Computed values

α-cristobalite SiO₂(101) surface with a single-silanol density of 4.9 nm⁻², reaction O-ZnMe* + O3 → O-Zn(OOOMe)* (oxidant's insertion; following O-H* + ZnMe2 → O-ZnMe* + CH4; the grafted Zn is bonded to one O of the surface), A = 1.63 nm² per surface cell
functional: r2SCAN+rVV10
remark: not checked against measurements; a spin crossing wasn't calculated; its electronic state is in doubt; one determinant describes ozone poorly; the surface has already gained unpaired spins
activation barrier (from the adsorbed state): 0.17 eV
overall barrier (largest rise from any state to a later one): 0.17 eV